First-principles data

| Formula | Symmetry | Method | Colour CIELAB (L*) | Colour CIELAB (a*) | Colour CIELAB (b*) | Colour CIELAB (C*) |
|---|---|---|---|---|---|---|
| hexagonal intermetallic LaScAl6 | P-6m2, no. 187 | r2SCAN | 84 | -2 | 1 | 2 |
| orthorhombic intermetallic Sr2Ni2Au | Immm, no. 71 | r2SCAN | 76 | 1 | 0.00 | 1 |
| Ca4IrGa12 | Im-3m | r2SCAN | 83 | 1 | 0.00 | 1 |
| cubic cobalt manganese sulfide CoMn5S8 | F-43m, no. 216 | r2SCAN | 64 | -3 | 2 | 3 |
| hexagonal intermetallic BaPt3AuGa | P-6m2, no. 187 | r2SCAN | 80 | 0.00 | 5 | 5 |
| tetragonal barium strontium niobium oxide BaSr3Nb4O12 | P4/mmm, no. 123 | r2SCAN | 63 | 55 | 63 | 83 |
| MgSiB | R3m | r2SCAN | 66 | -3 | -10 | 11 |
| monoclinic potassium mercury bromide K2Hg2Br5 | C2/m, no. 12 | r2SCAN+rVV10 | 50 | 36 | 19 | 41 |
| tetragonal titanium manganese platinum carbide Ti2MnPtC | P4/mmm, no. 123 | r2SCAN | 75 | -6 | 2 | 6 |
| tetragonal strontium rhodium palladium germanide Sr2Rh3PdGe4 | P-4m2, no. 115 | r2SCAN | 78 | 3 | 9 | 10 |
| orthorhombic intermetallic Ca2Ag5Al5 | Amm2, no. 38 | r2SCAN | 82 | 0.00 | -1 | 1 |
| Sr2CuAu3As4 | P-4m2 | r2SCAN | 70 | 2 | -2 | 3 |
| monoclinic lanthanum palladium silicide La2PdSi | P2_1/m, no. 11 | r2SCAN | 75 | 0.00 | 3 | 4 |
| YTe | P63/mmc | r2SCAN+rVV10 | 70 | 12 | 36 | 38 |
| Sr4InAl3 | Pmm2 | r2SCAN | 73 | 0.00 | 3 | 3 |
| hexagonal intermetallic SrPd3Sn2 | P6/mmm, no. 191 | r2SCAN | 75 | 6 | 0.00 | 6 |
| orthorhombic intermetallic Tb3Os | Pnma, no. 62 | r2SCAN | 78 | 1 | -1 | 1 |
| hexagonal intermetallic ZrIrSn | P-62m, no. 189 | r2SCAN | 76 | 1 | -2 | 2 |
| orthorhombic intermetallic Ag6AuZn5 | Immm, no. 71 | r2SCAN | 88 | 4 | 4 | 6 |
| tetragonal strontium copper gold arsenide Sr2Cu4AuAs3 | P-4m2, no. 115 | r2SCAN | 71 | 9 | 6 | 11 |
| tetragonal lanthanum palladium copper germanide La2Pd4CuGe3 | P-4m2, no. 115 | r2SCAN | 74 | 0.00 | 2 | 2 |
| tetragonal intermetallic Ti5Mo | P4/mmm, no. 123 | r2SCAN | 76 | 3 | 0.00 | 3 |
| orthorhombic intermetallic ThPd | Pnma, no. 62 | r2SCAN | 81 | -2 | 14 | 14 |
| tetragonal strontium palladium tin germanide SrPdSnGe2 | I4mm, no. 107 | r2SCAN | 76 | 1 | 0.00 | 1 |